Simulation summary

hexagonal dichromium nitride by r²SCAN -> density of states within about 0.2 eV of the Fermi level 0.974 states/eV per atom
GaLa4Zn3 (space group R-3m), (11-20) facet, 13.1 Å thick by HISS -> density of states within about 0.2 eV of the Fermi level 0.708 states/eV per atom
HfSnZr (space group P-62m), (10-10) facet, 13.3 Å thick by TM -> density of states within about 0.2 eV of the Fermi level 0.899 states/eV per atom
B4Co4La (space group P42/n), (001) facet, 3.8 Å thick by MS-PBEl -> density of states within about 0.2 eV of the Fermi level 0.691 states/eV per atom
CoRh4 (space group R-3m), (10-11) facet, 4.6 Å thick by BEEF-vdW -> density of states within about 0.2 eV of the Fermi level 1.633 states/eV per atom, spin polarisation near the Fermi level -20.35 %, largest spin moment on one atom 1.873 μB
CuPd2Zr (space group Pmmn), (100) facet, 6.8 Å thick by r2SCAN+SOC -> density of states within about 0.2 eV of the Fermi level 0.314 states/eV per atom
TaPd2Cu (space group P4/mmm) by sX-LDA -> density of states within about 0.2 eV of the Fermi level 0.473 states/eV per atom, mean Fermi velocity 6.468 10⁵ m/s
AlNiPdTi (space group F-43m), (110) facet, 6.4 Å thick by HSE (remark: doubtful) -> density of states within about 0.2 eV of the Fermi level 0.311 states/eV per atom